Calculated properties

1. SiO<sub>2</sub>(101) (α-cristobalite, 4.9 single silanols/nm²), band of the Si-O stretch of OH bonded to Hf and Si (one mode per cell) at the reacting site after the step Si-O-H* + HfCl4 → Si-O-HfCl3* + HCl (earlier: SiCl4 binds at O-H and loses Cl as HCl, then H2O replaces the grafted group's Cl with OH, releasing HCl (three times)), 1.6 nm² cell: PBEsol (remark: not checked against measurements; the product may have lower forms; rough, from few k-points) in-plane IR intensity per cell (x + y) 84 km/mol
2. (0001) surface of β-Si<sub>3</sub>N<sub>4</sub> bearing 6.0 NH<sub>2</sub> and 6.0 NH per square nanometer, band of the C-H stretch of CH2 bonded to C and N (the higher in wavenumber of 2 such; one mode per cell) at the reacting site before the step N-Hf(NH2)(NEtMe)2* + NH3 → N-Hf(NH2)2(NEtMe)* + HNEtMe (earlier: Hf(NEtMe)4 binds at N-H and loses NEtMe as HNEtMe, then NH3 replaces the grafted group's NEtMe with NH2, releasing HNEtMe), 1.5 nm² cell: r2SCAN+rVV10 (remark: not checked against measurements) out-of-plane IR intensity per cell 9.7 km/mol
3. otherwise H-covered Si(001)-2×1, band of the antisymmetric deformation of SiH3 bonded to Si (mixed with the antisymmetric deformation of SiH3 bonded to Ge; 2 modes per cell) at the reacting site after the step Si2H6(g) → SiH3* + SiH3* (at neighbouring atoms of two dimers in one row (bare Si and bare Ge)), 2.4 nm² cell: r2SCAN+rVV10 (remark: not checked against measurements; the product may have lower forms) out-of-plane IR intensity per cell 4.1 km/mol